cubic zirconium nitride, (110)-oriented surface, 6.4 Å thick film
functional: AM05
workfunction: 2.31 eV
experiment: ZrN (Fm-3m): work function 3.9 eV

Pt4AlGa7 (space group P-43m, cubic), Si dopant on a Ga site (site 2 of 3), site fraction 1/28
functional: r2SCAN
remark: doubtful
density of electronic states g(E) within roughly 0.4 eV on either side of the Fermi level: 0.315 states/eV per atom

CdPSe3 (space group R-3, rhombohedral), sheet, 2 layers thick
functional: rev-vdW-DF2
computed electronic band gap: 1.15 eV
experiment: bulk CdPSe3 (rhombohedral, R-3): band gap 2.28 eV

CsLiAu2S2 (space group C2/m, monoclinic)
functional: PBE
computed electronic band gap: 2.09 eV

CoNiSi4 (space group R-3m, rhombohedral), neutral Si antisite on the Ni site, 24-atom simulation cell
functional: r2SCAN
density of electronic states g(E) within roughly 0.4 eV on either side of the Fermi level: 0.235 states/eV per atom

Sr2ZrRuO6 (space group I4/m, tetragonal)
functional: PBEsol
density of electronic states g(E) within roughly 0.4 eV on either side of the Fermi level: 0.294 states/eV per atom
spin polarisation in the vicinity of the Fermi level: -65.63 %
maximum atom-resolved spin moment: 1.388 μ_B

Nb6AlIn (space group Pm-3)
functional: r2SCAN
density of electronic states g(E) within roughly 0.4 eV on either side of the Fermi level: 1.185 states/eV per atom

SnSi3Ge4 (space group Amm2, orthorhombic), neutral Ge-site vacancy (next to 4 Si), referenced to the elemental phases, 32 atoms per supercell, biaxial ε_∥ = -2% in (001)
functional: PBEsol
remark: doubtful: it includes the strain energy of another functional's geometry
ΔE_f: 3.34 eV